DFT results

* O vacancy with added S near the amorphous SiO2/amorphous InGaZnO4 interface (model 2), at a depth of 6.6 Å in amorphous InGaZnO4 from interface 1: DFT-HSE06 (remark: one site in one model; not checked against measurements) Eb(S) at constant q = +1 (vs. free S atom, Eb > 0 means bound) 3.94 eV, Eb(S) at constant q = 0 (vs. free S atom, Eb > 0 means bound) 5.18 eV, Eb(S) at EF = EC of a-InGaZnO4 (vs. free S atom, Eb > 0 means bound) 5.18 eV
* Si dangling bond (backed by two Ge and one Si) with added S near the interface of HfO2/SiO2 on Si0.75Ge0.25(001) strained to Si, 0.6 Å into Si0.75Ge0.25 from interface 4, bottom Si0.75Ge0.25 (001) face / SiO2: DFT-r2SCAN (remark: one site in one model; the site was built around H, so may be tight; a lower structure may be missing; not checked against measurements) Eb(S) at constant q = 0 (vs. free S atom, Eb > 0 means bound) 3.12 eV